Computed values

CaMgSi (space group Pnma), wavelength: 300, thickness: 10 / PBEsol / flat-surface absorptance averaged over the solar spectrum: 46 % / luminous transmittance T_lum at a film thickness of 10 nm: 14 % / energy width of the hyperbolic regime: 0.00 eV
C49 HfSi2 (space group Cmcm) / r²SCAN+rVV10 / flat-surface absorptance averaged over the solar spectrum: 46 % / plasmonic FOM (−Re ε/Im ε) at 633 nm: 0.00 / reflectance R at λ = 633 nm: 53 % / T_vis (daylight, 10 nm thick film): 18 % / reflectance difference between polarizations at 633 nm: 2 points / second-largest principal plasma energy ħω_p as a fraction of the largest: 0.91
Li2Pt3B (space group P4332) / r2SCAN / flat-surface absorptance averaged over the solar spectrum: 37 % / plasmonic FOM (−Re ε/Im ε) at 633 nm: 0.32 / reflectance R at λ = 633 nm: 59 % / T_vis (daylight, 10 nm thick film): 25 % / reflectance difference between polarizations at 633 nm: 0 points / second-largest principal plasma energy ħω_p as a fraction of the largest: 1
CaMgPd (space group Pnma) / r2SCAN / flat-surface absorptance averaged over the solar spectrum: 30 % / plasmonic FOM (−Re ε/Im ε) at 350 nm: 0.63 / reflectance R at λ = 350 nm: 49 % / T_vis (daylight, 10 nm thick film): 40 % / reflectance difference between polarizations at 350 nm: 2 points
HfNiP (space group Pnma) / r2SCAN / flat-surface absorptance averaged over the solar spectrum: 50 % / plasmonic FOM (−Re ε/Im ε) at 633 nm: 0.00 / reflectance R at λ = 633 nm: 52 % / T_vis (daylight, 10 nm thick film): 24 % / reflectance difference between polarizations at 633 nm: 6 points
In3NbS2 (space group P-6m2) / r²SCAN+rVV10 / flat-surface absorptance averaged over the solar spectrum: 29 % / plasmonic FOM (−Re ε/Im ε) at 633 nm: 0.46 / reflectance R at λ = 633 nm: 72 %
SrMgIn₃ (space group I4̄m2, tetragonal) / r2SCAN / flat-surface absorptance averaged over the solar spectrum: 42 % / plasmonic FOM (−Re ε/Im ε) at 532 nm: 0.13 / reflectance R at λ = 532 nm: 58 % / T_vis (daylight, 10 nm thick film): 18 % / reflectance difference between polarizations at 532 nm: 5 points
CuSbTe (space group Cmcm, orthorhombic) / r2SCAN / flat-surface absorptance averaged over the solar spectrum: 42 % / plasmonic FOM (−Re ε/Im ε) at 633 nm: 0.05 / reflectance R at λ = 633 nm: 52 % / T_vis (daylight, 10 nm thick film): 53 %
Y₂SnC (space group P6₃/mmc, hexagonal) / r²SCAN+rVV10 / flat-surface absorptance averaged over the solar spectrum: 49 % / plasmonic FOM (−Re ε/Im ε) at 633 nm: 0.17 / reflectance R at λ = 633 nm: 54 % / T_vis (daylight, 10 nm thick film): 39 % / reflectance difference between polarizations at 633 nm: 28 points
AuSn₂P (space group R3̄m, rhombohedral) / r²SCAN+rVV10 / flat-surface absorptance averaged over the solar spectrum: 23 % / plasmonic FOM (−Re ε/Im ε) at 633 nm: 0.78 / reflectance R at λ = 633 nm: 74 % / T_vis (daylight, 10 nm thick film): 15 % / reflectance difference between polarizations at 633 nm: 2 points / second-largest principal plasma energy ħω_p as a fraction of the largest: 0.98
YPd2Cd (space group Fm-3m) / r2SCAN / flat-surface absorptance averaged over the solar spectrum: 31 % / plasmonic FOM (−Re ε/Im ε) at 633 nm: 0.69 / reflectance R at λ = 633 nm: 52 % / T_vis (daylight, 10 nm thick film): 54 % / reflectance difference between polarizations at 633 nm: 0 points / second-largest principal plasma energy ħω_p as a fraction of the largest: 1
LiPt₄In₄ (space group R3̄m, rhombohedral) / r2SCAN / flat-surface absorptance averaged over the solar spectrum: 31 % / plasmonic FOM (−Re ε/Im ε) at 633 nm: 1.09 / reflectance R at λ = 633 nm: 72 % / T_vis (daylight, 10 nm thick film): 39 %
K2Zn (space group Pnma) / r²SCAN+rVV10 / flat-surface absorptance averaged over the solar spectrum: 31 % / plasmonic FOM (−Re ε/Im ε) at 633 nm: 1.84 / reflectance R at λ = 633 nm: 67 % / T_vis (daylight, 10 nm thick film): 78 % / reflectance difference between polarizations at 633 nm: 26 points
HfMoSi (space group Pnma) / r2SCAN / flat-surface absorptance averaged over the solar spectrum: 45 % / plasmonic FOM (−Re ε/Im ε) at 633 nm: 0.00 / reflectance R at λ = 633 nm: 51 %
BaHg₂In₆ (space group P4/mmm, tetragonal) / r²SCAN+rVV10 / flat-surface absorptance averaged over the solar spectrum: 19 % / plasmonic FOM (−Re ε/Im ε) at 633 nm: 1.28 / reflectance R at λ = 633 nm: 82 % / T_vis (daylight, 10 nm thick film): 16 % / reflectance difference between polarizations at 633 nm: 10 points / second-largest principal plasma energy ħω_p as a fraction of the largest: 1
Li₂Hg₂Al (space group R3̄m, rhombohedral) / r2SCAN / flat-surface absorptance averaged over the solar spectrum: 27 % / plasmonic FOM (−Re ε/Im ε) at 350 nm: 1.10 / reflectance R at λ = 350 nm: 68 % / T_vis (daylight, 10 nm thick film): 21 % / reflectance difference between polarizations at 350 nm: 1 points / second-largest principal plasma energy ħω_p as a fraction of the largest: 1
BaPdGe (space group P2₁3, cubic) / r2SCAN / flat-surface absorptance averaged over the solar spectrum: 50 % / plasmonic FOM (−Re ε/Im ε) at 633 nm: 0.00 / reflectance R at λ = 633 nm: 48 % / T_vis (daylight, 10 nm thick film): 26 % / reflectance difference between polarizations at 633 nm: 0 points / average interband ε2 from 800 to 2500 nm: 26.3
AuZnIn (space group F4̄3m, cubic) / r2SCAN / flat-surface absorptance averaged over the solar spectrum: 20 % / plasmonic FOM (−Re ε/Im ε) at 633 nm: 1.90 / reflectance R at λ = 633 nm: 81 % / T_vis (daylight, 10 nm thick film): 35 %
Th₂IrC₂ (space group I4/mmm, tetragonal) / r2SCAN / flat-surface absorptance averaged over the solar spectrum: 48 % / plasmonic FOM (−Re ε/Im ε) at 633 nm: 0.00 / reflectance R at λ = 633 nm: 49 % / T_vis (daylight, 10 nm thick film): 32 %
ordered Mg₀.₂Zn₀.₈Ag (space group C222₁, orthorhombic) / r2SCAN / flat-surface absorptance averaged over the solar spectrum: 25 % / plasmonic FOM (−Re ε/Im ε) at 633 nm: 0.76 / reflectance R at λ = 633 nm: 75 % / T_vis (daylight, 10 nm thick film): 16 % / reflectance difference between polarizations at 633 nm: 4 points / second-largest principal plasma energy ħω_p as a fraction of the largest: 0.93
ScWC₂ (space group R3̄m, rhombohedral) / r2SCAN / flat-surface absorptance averaged over the solar spectrum: 50 % / plasmonic FOM (−Re ε/Im ε) at 633 nm: 0.00 / reflectance R at λ = 633 nm: 42 % / T_vis (daylight, 10 nm thick film): 31 % / reflectance difference between polarizations at 633 nm: 11 points / second-largest principal plasma energy ħω_p as a fraction of the largest: 1
NaPt3B2 (space group P6/mmm) / r2SCAN / flat-surface absorptance averaged over the solar spectrum: 41 % / plasmonic FOM (−Re ε/Im ε) at 633 nm: 0.14 / reflectance R at λ = 633 nm: 56 % / T_vis (daylight, 10 nm thick film): 28 %
CaIn₂Sn (space group P4/mmm, tetragonal) / r2SCAN / flat-surface absorptance averaged over the solar spectrum: 19 % / plasmonic FOM (−Re ε/Im ε) at 532 nm: 1.37 / reflectance R at λ = 532 nm: 77 % / T_vis (daylight, 10 nm thick film): 22 % / reflectance difference between polarizations at 532 nm: 5 points / second-largest principal plasma energy ħω_p as a fraction of the largest: 0.94
Nb₂B₃ (space group Cmcm, orthorhombic) / r2SCAN / flat-surface absorptance averaged over the solar spectrum: 36 % / plasmonic FOM (−Re ε/Im ε) at 450 nm: 0.08 / reflectance R at λ = 450 nm: 51 % / reflectance difference between polarizations at 450 nm: 6 points
LuCuSi (space group P6₃/mmc, hexagonal) / r2SCAN / flat-surface absorptance averaged over the solar spectrum: 43 % / plasmonic FOM (−Re ε/Im ε) at 633 nm: 0.47 / reflectance R at λ = 633 nm: 65 % / reflectance difference between polarizations at 633 nm: 4 points / second-largest principal plasma energy ħω_p as a fraction of the largest: 1
SrCd₄ (space group I4/mmm, tetragonal) / r2SCAN / flat-surface absorptance averaged over the solar spectrum: 26 % / plasmonic FOM (−Re ε/Im ε) at 350 nm: 0.65 / reflectance R at λ = 350 nm: 57 % / T_vis (daylight, 10 nm thick film): 47 % / reflectance difference between polarizations at 350 nm: 2 points
MgPt₂Ga (space group P4/mmm, tetragonal) / r2SCAN / flat-surface absorptance averaged over the solar spectrum: 36 % / plasmonic FOM (−Re ε/Im ε) at 800 nm: 0.88 / reflectance R at λ = 800 nm: 65 % / T_vis (daylight, 10 nm thick film): 34 % / reflectance difference between polarizations at 800 nm: 37 points
Sn₂Sb₃Te₂ (space group R3̄m, rhombohedral) / r2SCAN / flat-surface absorptance averaged over the solar spectrum: 22 % / plasmonic FOM (−Re ε/Im ε) at 633 nm: 0.67 / reflectance R at λ = 633 nm: 73 % / T_vis (daylight, 10 nm thick film): 15 % / reflectance difference between polarizations at 633 nm: 2 points / average interband ε2 from 800 to 2500 nm: 63.4
Sc2RhH2 (space group I4/mmm) / r²SCAN+rVV10 / flat-surface absorptance averaged over the solar spectrum: 50 % / plasmonic FOM (−Re ε/Im ε) at 633 nm: 0.11 / reflectance R at λ = 633 nm: 44 % / reflectance difference between polarizations at 633 nm: 8 points
Li₂BC (space group P6̄m2, hexagonal) / r²SCAN+rVV10 / flat-surface absorptance averaged over the solar spectrum: 44 % / plasmonic FOM (−Re ε/Im ε) at 633 nm: 0.55 / reflectance R at λ = 633 nm: 47 %
CaCuSbAs (space group P4/nmm) / r²SCAN+rVV10 / flat-surface absorptance averaged over the solar spectrum: 40 % / plasmonic FOM (−Re ε/Im ε) at 633 nm: 1.04 / reflectance R at λ = 633 nm: 60 % / T_vis (daylight, 10 nm thick film): 63 % / reflectance difference between polarizations at 633 nm: 55 points
MgGa (space group Pmma, orthorhombic) / r2SCAN / flat-surface absorptance averaged over the solar spectrum: 17 % / plasmonic FOM (−Re ε/Im ε) at 250 nm: 3.27 / reflectance R at λ = 250 nm: 83 % / T_vis (daylight, 10 nm thick film): 19 % / reflectance difference between polarizations at 250 nm: 6 points